Q: What does HSE give for an O vacancy holding two H in amorphous In-Ga-Zn oxide (In:Ga:Zn = 4:2:3) (averaged across sites) (remark: a learned potential made the glass; not checked against measurements; the RPA puts such levels lower in energy)?
A: The (2+/0) level's depth below the conduction band minimum is -0.80 eV and the E_C − ε(+2/0) after any downhill hop in each charge state is -0.75 eV.

Task: estimate the HSE06 (relaxed in HSE06) result for N on O's site in amorphous In-Ga-Zn oxide (In:Ga:Zn = 1:2:1) (at an O site originally bonded to Ga at 1.82 Å, Ga at 1.90 Å, In at 2.20 Å) (remark: a learned potential made the glass; not checked against measurements, and a related check on crystals missed; the RPA puts such levels lower in energy; one site in one model).
Answer: (+/-) level's depth below the conduction band minimum 1.05 eV

Q: What does HSE06 (relaxed in HSE06) give for one F atom replacing one O atom in amorphous Ga-Zn oxide (Ga:Zn atomic ratio 1:5) (where the host O had one 1.81 Å bond to Ga and two bonds to Zn of 1.86 and 1.92 Å) (remark: a learned potential made the glass; not checked against measurements; one site in one model; the ion has left its site, so it's more like an interstitial near a neutral vacancy)?
A: The (+/-) level's depth below the conduction band minimum is -0.27 eV.

Q: What does r²SCAN give for an interstitial O2 molecule in amorphous InGaZnO4 of low density (5.24 g/cm³) (at a site beside a void where it rests at charge 0 as a triplet O2 molecule, with O bonded to no metal, and O bonded to no metal) (remark: a learned potential made the glass; not checked against measurements, and a related check on crystals missed; one site in one model)?
A: The (0/2-) level's depth below the conduction band minimum is 0.10 eV, the (0/-) level's depth below the conduction band minimum is 0.15 eV and the (-/2-) level's depth below the conduction band minimum is 0.05 eV.

Task: estimate the DD-PBE0 result for the N_O defect in amorphous Ga₂O₃ (3-fold O site, pre-defect bonds to Ga of 1.83/1.93/1.95 Å) (remark: a learned potential made the glass; not checked against measurements, and a related check on crystals missed; a single hole may be bound too weakly; one site in one model).
Answer: (+/0) level's depth below the conduction band minimum 1.99 eV, (0/-) level's depth below the conduction band minimum 2.35 eV, (+/0) level relative to the valence band maximum 2.97 eV and (0/-) level relative to the valence band maximum 2.61 eV

Task: estimate the rev-vdW-DF2 result for Al adsorbed on free-standing single-layer h-BN (remark: the conduction band edge is a weakly bound state; such values missed their lab check).
Answer: (+/0) level's depth below the conduction band minimum 2.56 eV and (0/-) level's depth below the conduction band minimum -0.07 eV

Q: What does DD-PBE0 give for the nitrogen-on-oxygen substitutional defect in amorphous indium-gallium-zinc oxide (In:Ga:Zn molar ratio of 2:3:1) (O site, d(O–Ga) = 1.95, 2.12 Å and d(O–In) = 2.13, 2.30 Å in the pristine structure) (remark: a learned potential made the glass; not checked against measurements, and a related check on crystals missed; one site in one model)?
A: The (+/-) level's depth below the conduction band minimum is 1.43 eV and the (+/-) level relative to the valence band maximum is 2.09 eV.

Task: estimate the HSE06 (relaxed in HSE06) result for N on O's site in amorphous In-Ga-Zn oxide (In:Ga:Zn = 5:1:3) (at an O site originally bonded to Zn at 2.06 Å, In at 2.09 Å, In at 2.12 Å, In at 2.46 Å) (remark: a learned potential made the glass; not checked against measurements, and a related check on crystals missed; the RPA puts such levels lower in energy; one site in one model).
Answer: (+/-) level's depth below the conduction band minimum 0.59 eV

Task: estimate the HSE result for one N atom replacing one O atom in amorphous In-Zn oxide (In:Zn atomic ratio 1:5) (O site originally coordinated by four Zn atoms at 1.94, 1.94, 2.03 and 2.14 Å) (remark: a learned potential made the glass; not checked against measurements, and a related check on crystals missed; the RPA puts such levels lower in energy; one site in one model).
Answer: (+/-) level's depth below the conduction band minimum 0.63 eV

Q: What does DD-PBE0 give for N on O's site in amorphous In2O3 (at an O site originally bonded to In at 2.09 Å, In at 2.14 Å, In at 2.17 Å) (remark: a learned potential made the glass; not checked against measurements, and a related check on crystals missed; one site in one model)?
A: The (+/-) level's depth below the conduction band minimum is 0.13 eV and the (+/-) level relative to the valence band maximum is 2.48 eV.

Q: What does HSE06 (relaxed in HSE06) give for interstitial O in amorphous In-Zn oxide (In:Zn = 5:1) (at a site where it rests at charge 0 as a peroxide ion, with O bonded to In at 2.31 Å, In at 2.36 Å, In at 2.42 Å, and O bonded to Zn at 2.06 Å, In at 2.20 Å, In at 2.39 Å) (remark: a learned potential made the glass; not checked against measurements, and a related check on crystals missed; one site in one model; a lower form of another sort isn't counted)?
A: The (0/-) level's depth below the conduction band minimum is -0.30 eV, the (-/2-) level's depth below the conduction band minimum is 1.00 eV, the (0/-) level relative to the valence band maximum is 2.42 eV and the (-/2-) level relative to the valence band maximum is 1.12 eV.

Task: estimate the HSE result for an O vacancy holding two H in amorphous In-Ga-Zn oxide (In:Ga:Zn = 2:1:2) (mean over sites) (remark: a learned potential made the glass; not checked against measurements; the RPA puts such levels lower in energy).
Answer: (2+/0) level's depth below the conduction band minimum -0.76 eV and E_C − ε(+2/0) after any downhill hop in each charge state -0.62 eV

Q: What does DD-PBE0 give for an interstitial O₂ molecule in a-InGaZnO of composition In:Ga:Zn = 1:4:1 (site by a void, relaxed structure for q = 0: triplet O₂, r(O–In) = 2.62 Å at one end, no O–metal bond at the other) (remark: a learned potential made the glass; not checked against measurements, and a related check on crystals missed; one site in one model; includes a lasting rearrangement of the glass)?
A: The (0/2-) level's depth below the conduction band minimum is 1.54 eV and the (0/-) level's depth below the conduction band minimum is 1.80 eV.

Task: estimate the HISS result for O interstitial in amorphous In-Ga-O (In:Ga = 1:5) (at the position where it settles into a peroxide moiety at charge 0, one O bridging Ga atoms at 1.97 and 2.01 Å, the other bridging Ga atoms at 1.92 and 2.02 Å) (remark: a learned potential made the glass; not checked against measurements, and a related check on crystals missed; one site in one model).
Answer: (0/2-) level's depth below the conduction band minimum 1.77 eV and (0/2-) level relative to the valence band maximum 2.27 eV

Q: What does r²SCAN give for a peroxide center from intrinsic hole trapping (q = +2) in amorphous indium-gallium-zinc oxide with a metal atom ratio of 10:1:1 (on atoms near (within a few Å of) an O site of the highest valence state, which started with one Zn bond of 2.08 Å and In bonds of 2.10, 2.11 and 2.21 Å) (remark: a learned potential made the glass; not checked against measurements, and a related check on crystals missed; one site in one model; the holes would rather be in the valence band)?
A: The (2+/0) level's depth below the conduction band minimum is 1.21 eV and the (2+/0) level relative to the valence band maximum is -0.18 eV.

Task: estimate the HSE result for an interstitial O₂ molecule in a-InGaZnO of composition In:Ga:Zn = 5:1:6 (at a site beside a void where it rests at charge 0 as a triplet O2 molecule, with O bonded to Zn at 2.33 Å, and O bonded to In at 2.56 Å) (remark: a learned potential made the glass; not checked against measurements, and a related check on crystals missed; one site in one model).
Answer: (0/2-) level's depth below the conduction band minimum 0.50 eV

Q: What does r²SCAN give for H_i in a-In-Ga-Zn-O (In:Ga:Zn = 2:1:1) (sample mean) (remark: a learned potential made the glass; not checked against measurements; the RPA puts such levels lower in energy; some of its traps are shallow in r2SCAN, and may ionise in a larger cell)?
A: The thermodynamic (+1/-1) level measured downwards from the conduction band minimum, with the site optimized separately for each charge state is -0.86 eV.

Task: estimate the HISS result for the nitrogen-on-oxygen substitutional defect in amorphous indium-gallium-zinc oxide (In:Ga:Zn molar ratio of 3:1:1) (where the host O had one 1.91 Å bond to Zn and two bonds to In of 2.02 and 2.03 Å) (remark: a learned potential made the glass; not checked against measurements, and a related check on crystals missed; one site in one model).
Answer: (+/-) level's depth below the conduction band minimum 0.84 eV and (+/-) level relative to the valence band maximum 2.28 eV

Q: What does HSE06 (relaxed in HSE06) give for an interstitial O2 molecule in amorphous In-Ga-Zn oxide (In:Ga:Zn = 3:2:1) (at a site beside a void where it rests at charge 0 as a triplet O2 molecule, with O bonded to no metal, and O bonded to no metal) (remark: a learned potential made the glass; not checked against measurements, and a related check on crystals missed; one site in one model)?
A: The (0/2-) level's depth below the conduction band minimum is 0.55 eV, the (0/-) level's depth below the conduction band minimum is 0.66 eV and the (-/2-) level's depth below the conduction band minimum is 0.44 eV.

Q: What does HISS give for one Cl atom replacing one O atom in amorphous In-Ga oxide (In:Ga atomic ratio 3:1) (averaged across sites) (remark: a learned potential made the glass; not checked against measurements; some sites trap no further electrons; some of its traps are shallow in r2SCAN, and may ionise in a larger cell)?
A: The (+/-) level's depth below the conduction band minimum is -0.54 eV.

Q: What does HISS give for one F atom replacing one O atom in amorphous In-Ga oxide (In:Ga atomic ratio 2:1) (O site originally coordinated by four In atoms at 2.16, 2.17, 2.25 and 2.30 Å) (remark: a learned potential made the glass; not checked against measurements; one site in one model; may include the glass's own relaxation; includes a lasting rearrangement of the glass)?
A: The (+/-) level's depth below the conduction band minimum is -1.00 eV.

Task: estimate the HSE result for the nitrogen-on-oxygen substitutional defect in amorphous indium-gallium-zinc oxide (In:Ga:Zn molar ratio of 1:1:4) (O site originally coordinated by four Zn atoms at 1.99, 2.03, 2.04 and 2.09 Å) (remark: a learned potential made the glass; not checked against measurements, and a related check on crystals missed; the RPA puts such levels lower in energy; one site in one model).
Answer: (+/-) level's depth below the conduction band minimum 1.00 eV

Task: estimate the HSE result for oxygen vacancy in amorphous In–Ga–Zn–O (In:Ga:Zn = 3:1:2) (sample mean) (remark: a learned potential made the glass; not checked against measurements; the RPA puts such levels lower in energy; some of its traps are shallow in r2SCAN, and may ionise in a larger cell).
Answer: thermodynamic (+2/0) level measured downwards from the conduction band minimum, with the site optimized separately for each charge state -0.42 eV

Task: estimate the DD-PBE0 result for O interstitial in amorphous In-Zn-O (In:Zn = 1:3) (at a site where it rests at charge 0 as a peroxide ion, with O bonded to Zn at 1.94 Å, Zn at 2.09 Å, In at 2.42 Å, and O bonded to Zn at 2.01 Å, In at 2.16 Å, Zn at 2.50 Å) (remark: a learned potential made the glass; not checked against measurements, and a related check on crystals missed; a single hole may be bound too weakly; one site in one model).
Answer: (0/-) level's depth below the conduction band minimum 0.42 eV, (-/2-) level's depth below the conduction band minimum 0.91 eV, (0/-) level relative to the valence band maximum 2.26 eV and (-/2-) level relative to the valence band maximum 1.77 eV

Task: estimate the DD-PBE0 result for the nitrogen-on-oxygen substitutional defect in amorphous indium-gallium-zinc oxide (In:Ga:Zn molar ratio of 2:2:1) (where the host O had bonds of 1.93, 2.09, 2.15 and 2.15 Å to Ga, In, Zn and In, respectively) (remark: a learned potential made the glass; not checked against measurements, and a related check on crystals missed; one site in one model).
Answer: (+/-) level's depth below the conduction band minimum 1.21 eV and (+/-) level relative to the valence band maximum 2.25 eV

Q: What does r²SCAN give for one F atom replacing one O atom in amorphous In-Ga oxide (In:Ga atomic ratio 1:1) (O site originally coordinated by two Ga at 1.84 and 1.84 Å and one In at 2.18 Å) (remark: a learned potential made the glass; not checked against measurements; one site in one model; in a larger cell the conduction band may take its electrons)?
A: The (+/-) level's depth below the conduction band minimum is -0.81 eV.

Q: What does DD-PBE0 give for V_OH defect (one H inside an O vacancy) in a-In-Ga-Zn-O with In:Ga:Zn = 4:1:1 (averaged across sites) (remark: a learned potential made the glass; not checked against measurements; leaves out sites that trap nothing, so probably too deep for the whole film; some of its traps are shallow in r2SCAN, and may ionise in a larger cell)?
A: The (+/-) level's depth below the conduction band minimum is -0.65 eV and the E_C − ε(+1/-1) after any downhill hop in each charge state is -0.72 eV.